crystal & symmetry & method & result \\
\hline
C$_{12}$H$_6$CdF$_2$N$_2$O$_4$ & C2/c & r²SCAN+rVV10 & m$_h$* (∥ a) 1.7 m_0; hole mass along the b-axis 5.7 m_0; hole effective mass perpendicular to the ab plane 13 m_0 \\
Na$_2$MgUSe$_4$ & P2/m & r²SCAN+rVV10 & hole mass along the b-axis 0.53 m_0 \\
Li4SnRuO6 & C2 & r2SCAN & hole effective mass along a direction 10° from [10$\bar{1}$] 5.4 m_0; hole effective mass along a direction 11° from [101] 7.1 m_0; hole mass along the b-axis 7.1 m_0 \\
BaZrGeO$_5$ & C2/c & r2SCAN & c-axis hole mass m$_h$,c 0.48 m_0; hole effective mass perpendicular to the bc plane 25 m_0; hole mass along the b-axis 46 m_0 \\
Na$_2$BeSiS$_4$ & I$\bar{4}$ & r2SCAN & effective hole mass parallel to the ab plane 1.4 m_0; c-axis hole mass m$_h$,c 0.77 m_0 \\
Sb2SeS2 & C2/m & r²SCAN+rVV10 & hole effective mass along a direction 3° from [101] 0.41 m_0; hole mass along the b-axis 0.53 m_0; hole effective mass along a direction 21° from [10$\bar{1}$] 4.0 m_0 \\
C6H4HgN4S2 & C2/c & r²SCAN+rVV10 & hole mass along the b-axis 1.1 m_0; m* of holes at 10° from the normal to (001) 3.4 m_0; hole effective mass at 10° from the a axis 4.5 m_0 \\
NaBa$_3$PaO$_6$ & R$\bar{3}$c & r2SCAN & effective hole mass parallel to the ab plane 5.3 m_0; c-axis hole mass m$_h$,c 8.6 m_0 \\
raspite (lead tungstate) & - & r2SCAN & valence-band hole effective mass at an angle of 22° to the reciprocal axis a* 0.47 m_0; hole effective mass along a direction 3° from [10$\bar{1}$] 1.3 m_0; hole mass along the b-axis 2.7 m_0 \\
BaAsO3 & P1 & r2SCAN & m$_h$* (7° from b) 1.5 m_0; hole effective mass at 8° from the a axis 22 m_0 \\
C$_6$H$_6$O$_2$S & P2$_1$/c & r²SCAN+rVV10 & m*$_h$ (∥ [10$\bar{1}$]) 4.5 m_0; valence-band hole effective mass at an angle of 21° to the reciprocal axis a* 11 m_0; hole mass along the b-axis 12 m_0 \\
MnTiO3 & R3c & r²SCAN+U & effective hole mass parallel to the ab plane 8.8 m_0; c-axis hole mass m$_h$,c 4.1 m_0 \\
Ba2YPuO6 & C2/m & r2SCAN & m$_h$* (∥ a) 3.4 m_0; hole mass along the b-axis 4.0 m_0 \\
NiAu2F8 & P21/c & r²SCAN+U & hole mass along the b-axis 2.5 m_0; hole effective mass at 28° from the a axis 8.7 m_0; m* of holes at 28° from the normal to (001) 24 m_0 \\
K$_3$V$_2$Cl$_7$ & I4/mmm & r²SCAN+U+rVV10 & effective hole mass parallel to the ab plane 6.1 m_0 \\
Sb4Se3S3 & P21/m & r²SCAN+rVV10 & valence-band hole effective mass at an angle of 5° to the reciprocal axis a* 0.86 m_0; hole mass along the b-axis 1.4 m_0; hole eff. mass (5° from c) 1.6 m_0 \\
Ba$_3$AgNb$_2$O$_9$ & C2/m & r2SCAN & hole effective mass along a direction 21° from [101] 0.93 m_0; hole mass along the b-axis 1.1 m_0; m*$_h$ (∥ [10$\bar{1}$]) 20 m_0 \\
BiNiV2O8 & P-3m1 & r²SCAN+U & effective hole mass parallel to the ab plane 17 m_0; c-axis hole mass m$_h$,c 1.8 m_0 \\
tribarium diantimonide (Ba$_3$Sb$_2$) & I$\bar{4}$2d & r²SCAN+rVV10 & effective hole mass parallel to the ab plane 0.57 m_0; c-axis hole mass m$_h$,c 1.4 m_0 \\
NaAsF$_4$ & P2$_1$/c & r²SCAN+rVV10 & hole mass along the b-axis 3.8 m_0; hole effective mass along a direction 4° from [10$\bar{1}$] 4.3 m_0; m*$_h$ (∥ [101]) 6.3 m_0 \\
trirutile V$_2$WO$_6$ & - & r²SCAN+U & effective hole mass parallel to the ab plane 3.9 m_0; c-axis hole mass m$_h$,c 16 m_0 \\
pertechnetyl fluoride (TcO$_3$F) & P2$_1$/c & r²SCAN+rVV10 & hole effective mass along a direction 6° from [101] 3.8 m_0; hole mass along the b-axis 6.5 m_0; hole effective mass along a direction 21° from [10$\bar{1}$] 11 m_0 \\
Cs$_2$GeO$_2$S & C2/m & r²SCAN+rVV10 & hole mass along the b-axis 2.0 m_0; valence-band hole effective mass at an angle of 9° to the reciprocal axis a* 4.6 m_0; hole eff. mass (9° from c) 11 m_0 \\
Cs$_3$Fe$_2$S$_4$ & Pnma & r²SCAN+rVV10 & hole mass along the b-axis 10 m_0; m$_h$* (∥ a) 34 m_0 \\